First-principles data

Crystal & Theory & Remark & Energy change on adsorbing an isolated atom on the surface (negative if bound) [eV] \\
\hline
isolated Co adatom on a pseudomorphic Ag monolayer on Pt(111) & r²SCAN+rVV10 & this method missed its lab check on metal adatoms; the slab's magnetism may be an artefact; the added element's arrangement is assumed & -2.815 \\
isolated Mo adatom on Ta(110) whose top layer contains Co at a fraction of 1/4 & RPBE & the same calculation in r2SCAN+rVV10 missed its lab check on metal adatoms; the adatom is metastable, as it's lower once it enters or rearranges the surface; the slab's magnetism may be an artefact; the added element's arrangement is assumed & -4.888 \\
a single Mo adatom on Co(0001) with Si in a quarter of its top layer & r²SCAN+rVV10 & this method missed its lab check on metal adatoms; the added element's arrangement is assumed & -2.741 \\
single Pd adatom on clean Si(100)-p(2×2) with buckled dimers & HSE06+D3(BJ)//r²SCAN+rVV10 & the same calculation in r2SCAN+rVV10 missed its lab check on metal adatoms; D3's coefficients switch near this geometry & -3.852 \\